Computed values

When the band of the Si-N stretch of N bonded to two C and Si (mixed with the symmetric N-C stretch of CH3 bonded to N; one mode per cell) at the reacting site before the step O-H* + O-SiMe2(NMe2)* → (O)2SiMe2* + HNMe2 (earlier: SiMe2(NMe2)2 binds at O-H and loses NMe2 as HNMe2) on amorphous InGaZnO4 surface with 6.9 OH groups per nm² (1.2 nm² supercell) is calculated with r2SCAN+rVV10 (remark: such values missed their lab check in r2SCAN+rVV10; one small patch, and a learned potential made the glass), the ω_harm is 608 1/cm and the ω_harm (D in place of H) is 553 1/cm. We ran HSE06//r2SCAN+rVV10 on the reaction O(surface) + 1/2 S2(g) → S(surface) + 1/2 O2(g) on surface obtained from bare amorphous Al2O3 by removing 0.9 O per nm² and filling the vacated sites with S (surface unit cell of 1.11 nm²) (remark: not checked against measurements; one patch of a glass that a learned potential made) and found that its mean energy change of the reaction on going from zero to this coverage is 1.78 eV. We ran r2SCAN molecular dynamics on one impact of a neutral 25 eV Ar atom on Si(111):Cl (1 Cl on each outermost Si) (perpendicular incidence, path 1.72 Å from Cl lying 2.1 Å above the top and 1.72 Å from Si lying at the top itself, slab temperature 0 K, at the time of largest force on the projectile) (remark: one trajectory, not a mean) and found that its F_projectile is 23.1 eV/Å, its separation between the projectile and its nearest Si neighbour is 1.68 Å, its signed depth of the projectile from the uppermost host atom (positive downward) is -0.69 Å and its kinetic energy (KE) of the impinging particle is 2.59 eV. When antipolar orthorhombic (Pbca) Hf0.5Zr0.5O2 with La on 6.25% of the cation sites, compensating vacancies on 1.56% of the O sites and uncompensated vacancies on 1.56% of the O sites (stress-free, one quasi-random Hf15Zr15La2O62 cell) is calculated with r2SCAN (remark: not checked against measurements), the relative energy (polar Pca2_1 phase = 0) is -4.8 meV per formula unit. We ran PBEsol on the band of the O-H stretch of hydrogen-bonded OH bonded to Si and Zr (one mode per cell) at the reacting site after the step O-SiMe3* + ZrCl4 → O-ZrCl3* + SiMe3Cl (earlier: SiMe3(NMe2) binds at O-H and loses NMe2 as HNMe2) on (101) surface of α-cristobalite SiO2 with 4.9 Q³ silanols/nm² (1.6 nm² supercell) (remark: not checked against measurements; the product may have lower forms; rough, from few k-points) and found that its IR intensity per cell summed over both in-plane directions is 790 km/mol. When B on C's site next to P on Si's site in 4H-SiC (space group P63mc) (4H polytype, charge +1, spin 1/2, on the quasi-cubic site of C and the quasi-cubic site of Si, about C1 symmetry, nucleus: C with 4 Si at 1.87 to 1.89 Å, 3.14 Å from the atom with the most spin) is calculated with r2SCAN on HSE06 geometries (remark: in a test radical the isotropic part was over 25% off the all-electron value), the isotropic ¹³C hyperfine coupling constant is 4.32 MHz and the b(¹³C) (where A∥ = a + 2b) is 3.10 MHz. When V at the coincidence interface of Ru(0001) with Ti-terminated TiN(111) (one solute atom per 1.01 nm², matched at 16:13 surface cells, rotated by 13.9°, TiN strained by 0.3% and 0.3%) is calculated with RPBE (remark: the same calculation in r2SCAN missed its lab check; an idealized interface, with no sites tried inside the TiN; the conductor would break within itself first), the solute-induced change in the work of separation per solute atom in the Rice-Wang model, solute on the TiN side after fracture (negative = embrittling) is 1.69 eV. We ran r2SCAN on HSE06 geometries on N_i-Ga_Al in w-aluminum nitride (charge +1, spin 1, about Cs symmetry, nucleus: N with 1 N at 1.27 Å and 2 Al at 1.88 Å, part of the defect, 1.27 Å from the atom with the most spin) (remark: in a test radical the isotropic part was over 25% off the all-electron value) and found that its ¹⁴N Fermi contact hyperfine constant is 20.1 MHz and its axial part b of the ¹⁴N hyperfine interaction (A∥ = a_iso + 2b) is 12.1 MHz. We ran LAK on r2SCAN geometries on an In atom (bonded to 6 O; 3.66 Å from the defect) at interstitial H (charge +1; as a hydroxyl; nearest metals Ga at 2.4 Å, In at 2.6 Å, Ga at 2.7 Å, Ga at 2.7 Å and In at 3.2 Å) in amorphous In-Ga-Zn oxide (In:Ga:Zn = 3:2:1) (remark: such values missed their lab check, which had only other elements; a learned potential made the glass) and found that its ¹¹⁵In quadrupolar coupling constant C_Q is -165 MHz. We ran r2SCAN on HSE06 geometries on Cr on Ti's site in anatase TiO2 (space group I41/amd) (charge -1, spin 3/2, about D2d symmetry, nucleus: Cr with 6 O at 1.97 to 1.98 Å, part of the defect and with the most spin) and found that its net spin within the atom's Voronoi cell is 2.723 electrons. We ran G0W0@r2SCAN + r2SCAN relaxation energies on Ge_P in ordered In0.25Al0.75P (space group P-43m, cubic) (ordered phase of the alloy) (remark: the host's gap may be too narrow; not converged with the cell's size; not checked against measurements) and found that its ε(+/0) − E_v is 0.43 eV and its ε(0/-) − E_v is 0.90 eV. We ran DD-RSH-CAM on Sn_S in ordered GeSe0.75S0.25 (space group P-1, triclinic) (ordered phase of the alloy) (remark: a charge may not be stable) and found that its ε(4+/2+) − E_v is 0.21 eV and its E_c − ε(4+/2+) is 1.20 eV.